First-principles data

Compound, Case, Theory, p-orbital spin population in the atom's PAW sphere [electrons]
alpha-quartz germanium(IV) oxide, "nitrogen-hydrogen pair (N(O)–H(i)), charge +1, spin 1/2, about C1 symmetry, nucleus: O with 2 Ge at 1.73 to 1.75 Å, 2.77 Å from the atom with the most spin", DFT-HSE06, 0.021